amorphous indium gallium zinc oxide with an atomic ratio of In:Ga:Zn = 3:2:1, O atom (bonded to 1 In and 2 Ga; 2.58 Å from the defect) at an O vacancy (charge +2; the missing O was bonded to 3 In and 1 Ga; nearest metals In at 2.3 Å, In at 2.4 Å, Ga at 2.4 Å, In at 2.5 Å and Ga at 3.7 Å)
functional: r²SCAN
remark: not checked against measurements; a learned potential made the glass; without the cell's charged background, about 0.2 eV higher per unit of positive charge; with the core hole its sign may differ
initial-state O 1s core-level shift (CLS) from the mean O binding energy in the defect-free film: -0.30 eV
initial-state O 1s core-level shift (CLS) from the same atom's binding energy in the pristine structure: -0.26 eV

amorphous indium gallium zinc oxide with an atomic ratio of In:Ga:Zn = 1:1:4, O atom (bonded to 1 Ga and 2 Zn; 2.96 Å from the defect) at an O vacancy (charge +2; the missing O was bonded to 4 Zn; nearest metals Zn at 1.9 Å, Zn at 2.0 Å, Zn at 2.2 Å, Zn at 2.5 Å and Zn at 3.4 Å)
functional: r²SCAN
remark: not checked against measurements; a learned potential made the glass; includes a lasting rearrangement of the glass; without the cell's charged background, about 0.2 eV higher per unit of positive charge; with the core hole its sign may differ
initial-state O 1s core-level shift (CLS) from the mean O binding energy in the defect-free film: 0.48 eV
initial-state O 1s core-level shift (CLS) from the same atom's binding energy in the pristine structure: 0.53 eV

amorphous indium gallium zinc oxide with an atomic ratio of In:Ga:Zn = 1:3:2, O atom (bonded to 3 Ga; 3.17 Å from the defect) at an O vacancy holding one H (charge -1; as H on metal; the missing O was bonded to 2 Ga and 1 Zn; nearest metals Ga at 1.5 Å, Ga at 1.7 Å, Zn at 2.3 Å, Ga at 3.2 Å and Ga at 3.3 Å)
functional: r²SCAN
remark: not checked against measurements; a learned potential made the glass; metals trap two of the electrons, and in HSE06 such forms are almost never as stable as charge +1; without the cell's charged background, about 0.2 eV higher per unit of positive charge; with the core hole its sign may differ
initial-state O 1s core-level shift (CLS) from the mean O binding energy in the defect-free film: -0.12 eV
initial-state O 1s core-level shift (CLS) from the same atom's binding energy in the pristine structure: -0.09 eV

amorphous indium gallium zinc oxide with an atomic ratio of In:Ga:Zn = 1:1:2, O atom (bonded to 1 In, 2 Ga and 1 Zn; 3.49 Å from the defect) at interstitial H (charge -1; as H on metal; nearest metals Ga at 1.7 Å, Zn at 1.8 Å, Zn at 2.3 Å, Ga at 2.4 Å and Ga at 3.5 Å)
functional: r²SCAN
remark: not checked against measurements; a learned potential made the glass; usually not the lowest form at this charge; without the cell's charged background, about 0.2 eV higher per unit of positive charge; with the core hole its sign may differ
initial-state O 1s core-level shift (CLS) from the mean O binding energy in the defect-free film: 0.08 eV
initial-state O 1s core-level shift (CLS) from the same atom's binding energy in the pristine structure: -0.06 eV

amorphous indium gallium zinc oxide with an atomic ratio of In:Ga:Zn = 1:3:6, O atom (bonded to 1 Ga and 2 Zn; 2.82 Å from the defect) at an O vacancy (charge +2; the missing O was bonded to 2 Ga and 1 Zn; nearest metals Ga at 2.0 Å, Zn at 2.5 Å, Zn at 3.1 Å, Ga at 3.2 Å and Zn at 3.4 Å)
functional: r²SCAN
remark: not checked against measurements; a learned potential made the glass; includes a lasting rearrangement of the glass; without the cell's charged background, about 0.2 eV higher per unit of positive charge; with the core hole its sign may differ
initial-state O 1s core-level shift (CLS) from the mean O binding energy in the defect-free film: 0.04 eV
initial-state O 1s core-level shift (CLS) from the same atom's binding energy in the pristine structure: 0.19 eV

In-Zn-O in the amorphous phase (In:Zn at. ratio 2:1), O atom (of a hydroxyl; neighbours Zn at 1.96 Å (which has 4 O), Zn at 1.97 Å (4 O), In at 2.46 Å (5 O); H at 0.973 Å; 0.97 Å from the defect) at interstitial H (charge -1; as a hydroxyl; nearest metals Zn at 2.3 Å, Zn at 2.4 Å, Zn at 2.7 Å, In at 2.7 Å and In at 3.0 Å)
functional: r²SCAN
remark: not checked against measurements; a learned potential made the glass; it may ionize in a larger cell; metals trap two of the electrons, and in HSE06 such forms are almost never as stable as charge +1; without the cell's charged background, about 0.2 eV higher per unit of positive charge; with the core hole its sign may differ
initial-state O 1s core-level shift (CLS) from the mean O binding energy in the defect-free film: 1.09 eV
initial-state O 1s core-level shift (CLS) from the same atom's binding energy in the pristine structure: 1.19 eV

amorphous indium gallium zinc oxide with an atomic ratio of In:Ga:Zn = 1:4:1, O atom (bonded to 2 Ga and 1 Zn; 2.88 Å from the defect) at an O vacancy (charge +2; the missing O was bonded to 3 Ga; nearest metals Ga at 2.4 Å, Ga at 2.7 Å, Ga at 2.9 Å, Ga at 3.3 Å and Ga at 3.5 Å)
functional: r²SCAN
remark: not checked against measurements; a learned potential made the glass; without the cell's charged background, about 0.2 eV higher per unit of positive charge; with the core hole its sign may differ
initial-state O 1s core-level shift (CLS) from the mean O binding energy in the defect-free film: -0.07 eV
initial-state O 1s core-level shift (CLS) from the same atom's binding energy in the pristine structure: 0.24 eV

In-Ga-O in the amorphous phase (In:Ga at. ratio 2:1), O atom (bonded to 1 In and 2 Ga; 3.92 Å from the defect) at interstitial H (charge +1; as a hydroxyl; nearest metals In at 2.4 Å, In at 2.4 Å, In at 3.0 Å, Ga at 3.1 Å and Ga at 3.1 Å)
functional: r²SCAN
remark: not checked against measurements; a learned potential made the glass; without the cell's charged background, about 0.2 eV higher per unit of positive charge; with the core hole its sign may differ
initial-state O 1s core-level shift (CLS) from the mean O binding energy in the defect-free film: 0.15 eV
initial-state O 1s core-level shift (CLS) from the same atom's binding energy in the pristine structure: 0.28 eV

Ga-Zn-O in the amorphous phase (Ga:Zn at. ratio 1:1), O atom (neighbours Ga at 1.80 Å (which has 4 O), Zn at 1.98 Å (4 O), Ga at 2.02 Å (5 O)), quenched structure 6, no defects
functional: r²SCAN
remark: not checked against measurements; a learned potential made the glass
initial-state O 1s core-level shift (CLS) from the mean O binding energy in the defect-free film: -0.52 eV

In-Zn-O in the amorphous phase (In:Zn at. ratio 1:5), O atom (bonded to 5 Zn; to 4 Zn without the defect; 3.93 Å from the defect) at interstitial H (charge +1; as a hydroxyl; nearest metals Zn at 2.2 Å, Zn at 2.3 Å, Zn at 2.4 Å, Zn at 2.5 Å and Zn at 2.6 Å)
functional: r²SCAN
remark: not checked against measurements; a learned potential made the glass; without the cell's charged background, about 0.2 eV higher per unit of positive charge; with the core hole its sign may differ
initial-state O 1s core-level shift (CLS) from the mean O binding energy in the defect-free film: 0.13 eV
initial-state O 1s core-level shift (CLS) from the same atom's binding energy in the pristine structure: 0.32 eV

amorphous In-Ga-Zn oxide (In:Ga:Zn = 2:3:1), O atom (bonded to 2 In and 1 Ga; 3.74 Å from the defect) at an O vacancy (charge 0; the missing O was bonded to 1 In and 2 Ga; nearest metals Ga at 1.6 Å, In at 1.7 Å, Ga at 2.8 Å, Ga at 3.2 Å and Ga at 3.6 Å)
functional: r²SCAN
remark: not checked against measurements; a learned potential made the glass; includes a lasting rearrangement of the glass; with the core hole its sign may differ
initial-state O 1s core-level shift (CLS) from the mean O binding energy in the defect-free film: -0.21 eV
initial-state O 1s core-level shift (CLS) from the same atom's binding energy in the pristine structure: -0.18 eV

amorphous indium gallium zinc oxide with an atomic ratio of In:Ga:Zn = 4:2:3, O atom (bonded to 1 In, 1 Ga and 1 Zn; 3.67 Å from the defect) at an O vacancy holding one H (charge -1; as H on metal; the missing O was bonded to 2 In and 1 Ga; nearest metals In at 1.8 Å, In at 1.8 Å, Ga at 2.1 Å, In at 3.1 Å and Ga at 3.2 Å)
functional: r²SCAN
remark: not checked against measurements; a learned potential made the glass; it may ionize in a larger cell; metals trap two of the electrons, and in HSE06 such forms are almost never as stable as charge +1; without the cell's charged background, about 0.2 eV higher per unit of positive charge; with the core hole its sign may differ
initial-state O 1s core-level shift (CLS) from the mean O binding energy in the defect-free film: -0.46 eV
initial-state O 1s core-level shift (CLS) from the same atom's binding energy in the pristine structure: -0.16 eV

Ga-Zn-O in the amorphous phase (Ga:Zn at. ratio 2:1), O atom (bonded to 3 Ga; 3.17 Å from the defect) at an O vacancy (charge 0; the missing O was bonded to 2 Ga and 1 Zn; nearest metals Ga at 1.5 Å, Ga at 1.5 Å, Zn at 2.3 Å, Ga at 2.9 Å and Ga at 3.3 Å)
functional: r²SCAN
remark: not checked against measurements; a learned potential made the glass; with the core hole its sign may differ
initial-state O 1s core-level shift (CLS) from the mean O binding energy in the defect-free film: 0.12 eV
initial-state O 1s core-level shift (CLS) from the same atom's binding energy in the pristine structure: 0.01 eV

amorphous In-Ga-Zn oxide (In:Ga:Zn = 10:1:1), O atom (of a hydroxyl; neighbours In at 2.14 Å (which has 6 O), In at 2.20 Å (5 O), In at 2.39 Å (6 O); H at 0.974 Å; 0.97 Å from the defect) at an O vacancy holding two H (charge +2; as one H on metal and a hydroxyl; the missing O was bonded to 2 In and 1 Ga; nearest metals Ga at 1.8 Å, In at 2.0 Å, In at 2.3 Å, In at 3.2 Å and In at 3.5 Å)
functional: r²SCAN
remark: not checked against measurements; a learned potential made the glass; without the cell's charged background, about 0.2 eV higher per unit of positive charge; with the core hole its sign may differ
initial-state O 1s core-level shift (CLS) from the mean O binding energy in the defect-free film: 0.95 eV
initial-state O 1s core-level shift (CLS) from the same atom's binding energy in the pristine structure: 1.60 eV

In-Zn-O in the amorphous phase (In:Zn at. ratio 1:1), O atom (bonded to 1 In and 2 Zn; 3.45 Å from the defect) at interstitial H (charge +1; as a hydroxyl; nearest metals In at 2.4 Å, Zn at 2.4 Å, In at 2.7 Å, Zn at 2.7 Å and In at 2.7 Å)
functional: r²SCAN
remark: not checked against measurements; a learned potential made the glass; without the cell's charged background, about 0.2 eV higher per unit of positive charge; with the core hole its sign may differ
initial-state O 1s core-level shift (CLS) from the mean O binding energy in the defect-free film: -0.38 eV
initial-state O 1s core-level shift (CLS) from the same atom's binding energy in the pristine structure: 0.12 eV

amorphous Ga-Zn oxide (Ga:Zn = 5:1), O atom (bonded to 2 Ga and 1 Zn; 3.77 Å from the defect) at interstitial H (charge +1; as a hydroxyl; nearest metals Ga at 2.5 Å, Ga at 2.5 Å, Ga at 2.8 Å, Zn at 3.1 Å and Zn at 3.3 Å)
functional: r²SCAN
remark: not checked against measurements; a learned potential made the glass; without the cell's charged background, about 0.2 eV higher per unit of positive charge; with the core hole its sign may differ
initial-state O 1s core-level shift (CLS) from the mean O binding energy in the defect-free film: 0.09 eV
initial-state O 1s core-level shift (CLS) from the same atom's binding energy in the pristine structure: 0.05 eV